{"formula": "TlYBeF₆", "sg": "P2₁/m", "xc": "r²SCAN", "electron density of states mass [m_e]": 1.6, "effective density of conduction states at 300 K [per cm³]": 5.1e+19, "distance to the next conduction band [eV]": 0.00, "hole mass [m_e]": 3.2, "hole density of states mass [m_e]": 7.9, "effective density of valence states at 300 K [per cm³]": 5.5e+20}
{"formula": "ScTe₂", "sg": "C2/m", "xc": "HSE", "calculated band gap [eV]": 0.00}
{"formula": "K₂PuCl₅", "sg": "Pnma", "xc": "r2SCAN+U", "mean Bader basin volume (K) [Å³]": 20.9, "mean Bader basin volume (Pu) [Å³]": 20.1, "mean Bader basin volume (Cl) [Å³]": 32.2}
{"formula": "Y₂CoSn₄", "sg": "Amm2", "xc": "r²SCAN", "hydrostatic bulk modulus [GPa]": 69.5}
{"formula": "Ag₂Hg₇P₈I₆", "sg": "C2/m", "xc": "r²SCAN", "r2SCAN gap without the coupling [eV]": 0.95}
{"formula": "MnPt₅Zn₂", "sg": "I4/mmm", "xc": "r²SCAN", "nearest neighbours (Pt–Zn) [Å]": 2.64, "nearest neighbours (Mn–Pt) [Å]": 2.78, "nearest neighbours (Pt–Pt) [Å]": 2.78}
{"formula": "SrPd", "sg": "Pnma", "xc": "r²SCAN", "permittivity at 633 nm (ε1)": -1.2, "permittivity at 633 nm (ε2)": 10}
{"formula": "K₃AgCo₂F₉", "sg": "C2/m", "xc": "r2SCAN+U", "formation energy [eV per atom]": -2.47}
{"formula": "C₇H₁₆B₉N", "sg": "Cc", "xc": "r2SCAN+rVV10", "distance to the next valence band [eV]": 0.00}
{"formula": "rocksalt europium monoxide", "xc": "r²SCAN", "reflectance (450 nm) [%]": 18, "reflectance (550 nm) [%]": 24, "reflectance (633 nm) [%]": 31, "reflectance (650 nm) [%]": 31}
{"formula": "BaNd₂PtO₅", "sg": "P4/mbm", "xc": "r²SCAN", "bulk over shear modulus": 2.37, "longitudinal sound speed [km/s]": 5.01, "transverse sound speed [km/s]": 2.60, "mean sound speed [km/s]": 2.91, "Debye temperature [K]": 350, "minimum lattice thermal conductivity [W/(m K)]": 0.93}
{"formula": "LiY2Ti2O5S2", "sg": "Immm", "xc": "r²SCAN", "magnetic moment [μB per atom]": 0.07}